Calculated properties

1. RuTi (Pm-3m), Pd migration by the vacancy mechanism, on Ru's site, paired with a vacancy of Ru: RPBE on r²SCAN geometries (remark: not checked against measurements; an upper bound; activation energies built on it missed their lab check) barrier to long-range 3D migration 3.78 eV, highest saddle-point energy for solute jumps, relative to the most stable solute–vacancy pair 3.36 eV
2. diffusion of the pair of substitutional Cl and a vacancy on Si sites in bulk C11b MoSi2: DFT (r2SCAN) (remark: not checked against measurements) E_m 1.52 eV
3. palladium silicide (P-62m, hexagonal), interstitial Mn diffusion: RPBE on r²SCAN geometries (remark: not checked against measurements) in-plane migration barrier, (001) plane 2.75 eV, E_m (3D), upper bound 3.07 eV, highest saddle-point energy along the Mn diffusion path relative to bulk Mn 3.23 eV
4. diffusion of the interstitial F in bulk L12 Al3Sc: DFT (r2SCAN) (remark: not checked against measurements) E_m 0.59 eV